First-principles data

an isolated pair of neutral Ni and Zr atoms, lowest electronic state found, head-on collision, by centre-of-mass energy by scalar-relativistic LDA (remark: not checked against measurements) => distance of closest approach (at 1 eV) 1.543 Å, distance of closest approach (at 3 eV) 1.494 Å, distance of closest approach (at 10 eV) 1.381 Å, distance of closest approach (at 30 eV) 1.219 Å, distance of closest approach (at 100 eV) 1.000 Å, distance of closest approach (at 300 eV) 0.797 Å